First-principles data

We ran r²SCAN on La3NiWO6S3(0001) surface (space group P6_3/m, No. 176) (Ni-terminated, with 3 O beneath and, on the other side, terminated by 3 O, with La3WS3 beneath) and found that its mean surface energy is 1.08 J/m² and its mean tensile surface stress averaged over directions is -0.1 N/m.
We ran HSE06 on C on P's site in Be2Ge2AsP3 (space group C2) (site 2b at 0 0.78 0.5) and found that its transition level above valence band (0/-1) is 0.04 eV and its transition level below conduction band (0/-1) is 1.45 eV.